Computed values

Task: estimate the PBEsol result for the band of the antisymmetric B-H stretch of BH2 bonded to two Si (one mode per cell) at the reacting site after the step BH3(g) + H* → BH2* + H2(g) (at a surface Si atom) on (2×1) phase of H-covered Si(001) (2.4 nm² surface cell) (remark: not checked against measurements; the product may have lower forms; rough, from few k-points).
Answer: IIR per cell (in-plane, x + y) 55 km/mol